DFT results

Y2FeC2 in C2/m (no spin) was studied in TM, where its density of states within about 0.2 eV of the Fermi energy equals 0.862 states/eV per atom.